Calculations on 6R-CaSi₂ with DFT (r2SCAN) (remark: not checked against measurements) yield a (ħω_p,a)² of 8.08 eV² and a c-axis Drude plasma energy squared of 4.92 eV². With DFT (r2SCAN), we obtain for Mo₃B₂ [P4/mbm, No. 127] (remark: not checked against measurements) a (ħω_p,a)² of 37.4 eV² and a c-axis Drude plasma energy squared of 26.4 eV².